DFT results

Task: estimate the HISS result for phosphorus in place of silicon close to where SiO₂ meets the polar surfaces of the 4H polytype of SiC (d = 5.8 Å into 4H-SiC, interface 1: SiO₂/Si-face 4H-SiC(0001)) (remark: one site in one model; shallow levels aren't counted).
Answer: stable charge state q for all Fermi levels in the 4H-SiC gap 1 e